1. ordered In0.2Ga0.2Al0.6Sb [#44]: PET-MAD-S 1.6 (machine-learned potential) E_f -0.24 eV/atom
2. delafossite PdCoO2 [R-3m]: DFT-PBE (remark: doubtful: it includes the strain energy of another functional's geometry) E_f -0.82 eV/atom
3. MnPtGe [P-62m]: DFT-PBE E_f -0.29 eV/atom
4. IInPSc [#187]: rev-vdW-DF2 E_f -0.75 eV/atom
5. Ca2NbSbTe6 [#164]: DFT-PBEsol E_f -0.41 eV/atom
6. ordered TaW0.5Mo0.5Se4 [#156]: DFT (LDA) (remark: doubtful: it includes the strain energy of another functional's geometry) E_f -0.74 eV/atom
7. CoCu [Pmm2]: DFT-PBEsol E_f 0.15 eV/atom
8. In2NP [#164]: DFT-PBEsol E_f 0.34 eV/atom
9. GaGe11Ho2Mn12 [#183]: DFT-PBE E_f -0.30 eV/atom
10. ZnCdRh4O8 [F-43m]: DFT-PBEsol (remark: doubtful: it includes the strain energy of another functional's geometry) E_f -0.90 eV/atom
11. Co6CrFeSi8 [#146]: SevenNet-l3i5 (machine-learned potential) E_f -0.57 eV/atom
12. Ni2ReZn [#47]: PET-OMat-S (machine-learned potential) E_f -0.01 eV/atom
13. Dy3Ni2Si2 [Pbcm]: DFT-PBE E_f -0.72 eV/atom
14. Sn5Ge3O8 [P4mm], P4mm order with 17% unlike pairs: optB86b-vdW (remark: doubtful: it includes the strain energy of another functional's geometry) E_f -1.39 eV/atom
15. Ga7AlSb8 [P-4m2]: DFT-PBEsol E_f -0.12 eV/atom
16. Al7P3Sb4 [#160]: DFT-PBEsol E_f -0.23 eV/atom
17. BiGeSbTe4 [#8]: DFT-r2SCAN (remark: doubtful: it includes the strain energy of another functional's geometry) E_f -0.13 eV/atom
18. CoNiSi4 [#123]: PET-OMat-S (machine-learned potential) E_f -0.43 eV/atom
19. O4TaTl [#36]: MACE-MPA-0 (machine-learned potential) E_f -2.07 eV/atom
20. ordered Cd0.5Zn0.5S0.5Se0.5 [#156]: vdW-DF2 E_f -0.83 eV/atom
21. ordered In0.5Ga0.5P0.5As0.5 [#8]: MS2 (remark: doubtful: it includes the strain energy of another functional's geometry) E_f -0.27 eV/atom
22. ordered KTa0.5Nb0.5O3 [#38]: DFT-PBEsol E_f -2.70 eV/atom
23. alpha-N4Si3: DFT-r2SCAN E_f -1.28 eV/atom; vs experiment: formation enthalpy -828.9 kJ/mol, or -1.227 eV/atom (α)
24. LiCdSn [P63/mmc]: revPBE+D3(BJ) (remark: doubtful: it includes the strain energy of another functional's geometry) E_f -0.16 eV/atom